First-principles data

formula  space group  theory  remark  result
LaCdSnH  P4/nmm  r²SCAN  -  ρλ along the worst axis 170 ×10⁻¹⁶ Ω m²
Li3CaCoN3  R-3, #148  r²SCAN  -  zz component of the Li electric-field-gradient tensor in its principal axis system -0.11 ×10²¹ V/m²; asymmetry parameter η of the Li EFG tensor 0.09; Li NQCC (absolute value) 0.108 MHz; maximum lithium nuclear quadrupole resonance (NQR) frequency 0.054 MHz; zz component of the Ca electric-field-gradient tensor in its principal axis system -1.95 ×10²¹ V/m²; asymmetry parameter η of the Ca EFG tensor 0.00
Rh3Cu4  I4/mmm  r²SCAN  -  4d-projected electron count per Rh site in the occupied bands 8.3; mean energy of the filled rhodium 4d states measured from the Fermi level -2.83 eV; 3d-projected electron count per Cu site in the occupied bands 9.7; mean energy of the filled copper 3d states measured from the Fermi level -2.75 eV
Y2Au4Zn3In  P-4m2, #115  r²SCAN  elastically unstable  stiffness coefficient c11 81.3 GPa; stiffness coefficient c12 118 GPa; stiffness coefficient c13 98.0 GPa; stiffness coefficient c33 142 GPa; stiffness coefficient c44 32.7 GPa; stiffness coefficient c66 35.0 GPa
Fe3Pd4Cu2  C2/m  r²SCAN  -  unscreened plasma frequency 6.00 eV; root-mean-square Fermi velocity 5.91 ×10⁵ m/s; product of electrical resistivity ρ and carrier mean free path λ 9.91 ×10⁻¹⁶ Ω m²; minimum plasma frequency 5.35 eV; max. plasma freq. 6.95 eV; ρλ product along the best axis 6.25 ×10⁻¹⁶ Ω m²
Mg2Ir2Si  P4/mbm  r²SCAN  -  5d-projected electron count per Ir site in the occupied bands 8.4; mean energy of the filled iridium 5d states measured from the Fermi level -3.63 eV; 3p-projected electron count per Si site in the occupied bands 3.1; mean energy of the filled silicon 3p states measured from the Fermi level -5.04 eV
LaPt2Zn3  P6/mmm, #191  r²SCAN  -  real permittivity ε′ at 633 nm -9.2; imaginary part of the dielectric constant at a wavelength of 633 nm 10
NaAuThSe3  Cmcm, #63  r2SCAN+rVV10  -  E_hull 64 meV/atom; crystal binding energy relative to isolated atoms 4.58 eV per atom; volumetric mass density 7.43 g/cm3; ΔE_f with SOC -1.346 eV per atom